First-principles data

W₂TeO₉ in Cm was studied in DFT-PBE, where its ΔE_f equals -1.67 eV per atom.
Within RPBE, ScAlO₃ in R3c (remark: doubtful: it includes the strain energy of another functional's geometry) is found to have a ΔE_f of -3.07 eV per atom.
ScAsO₄ in I4̄ was studied in DFT-r2SCAN, where its ΔE_f equals -2.33 eV per atom.
Within DFT (LDA), AlBN₂ in P3̄m1 is found to have a ΔE_f of -0.87 eV per atom.
NbWMoSi₆ in Fmm2 was studied in MACE-MPA-0 (machine-learned potential), where its ΔE_f equals -0.46 eV per atom.
LuPb₂NbO₆ in P4/mmm was studied in DFT-PBE, where its ΔE_f equals -2.15 eV per atom.
In₂GeSnO₇ in Cm was studied in MACE-MPA-0 (machine-learned potential), where its ΔE_f equals -1.73 eV per atom.
Within r²SCAN+rVV10, TaVO₅ in I4mm (remark: doubtful: it includes the strain energy of another functional's geometry) is found to have a ΔE_f of -2.57 eV per atom.
TaMn₃B₄O₁₂ in R32 was studied in PBE+U, where its ΔE_f equals -2.48 eV per atom.
LiZnPO4 in Pnma was studied in DFT-PBEsol, where its ΔE_f equals -2.19 eV per atom.
Within DFT-PBEsol, Cu₂SnSiO₆ in R3 is found to have a ΔE_f of -1.45 eV per atom.
Within DFT (LDA), Ge₂Si₃C₃Sn₂ in P3m1 (remark: doubtful: it includes the strain energy of another functional's geometry) is found to have a ΔE_f of 0.41 eV per atom.
Within PET-OMAD-S (machine-learned potential), WN in P6₃mc is found to have a ΔE_f of -0.24 eV per atom. As measured, WN (phase not stated) has a formation enthalpy of -24 kJ/mol.
MgAl₂O₄ spinel was studied in SCAN (remark: doubtful: it includes the strain energy of another functional's geometry), where its ΔE_f equals -3.37 eV per atom. Experiment gives MgAl2O4 (Fd-3m) a formation enthalpy of -2299.3 kJ/mol (spinel, 298 K).
CrNbS₄ in Cmmm was studied in DFT (LDA), where its ΔE_f equals -0.94 eV per atom.
W₃TaSi₅ in Cm was studied in DFT (LDA), where its ΔE_f equals -0.32 eV per atom.
Sr₂HfNbO₆ in P4/mmm was studied in LAK (remark: doubtful: it includes the strain energy of another functional's geometry), where its ΔE_f equals -3.43 eV per atom.
Zr₃V₂S₂Se₈ in P3m1 was studied in PET-OMat-S (machine-learned potential) (remark: doubtful: it includes the strain energy of another functional's geometry), where its ΔE_f equals -1.04 eV per atom.
Sr2Mn2SiGe in Pmm2 was studied in PET-OMat-S (machine-learned potential), where its ΔE_f equals -0.13 eV per atom.
Within SevenNet-0 (machine-learned potential), Mg6Cd2CN in P4/mmm is found to have a ΔE_f of -0.10 eV per atom.
Ta₂PSbS₂ in Cm was studied in PET-OMAD-S (machine-learned potential), where its ΔE_f equals -0.72 eV per atom.
InSrN in P4₂/mmc was studied in TPSS (remark: doubtful: it includes the strain energy of another functional's geometry), where its ΔE_f equals -0.18 eV per atom.
TiNiCu₂Al₈ in P422 was studied in rSCAN (remark: doubtful: it includes the strain energy of another functional's geometry), where its ΔE_f equals -0.16 eV per atom.
Cs₄TiSe₄ in P4̄3m was studied in DFT (LDA), where its ΔE_f equals -1.23 eV per atom.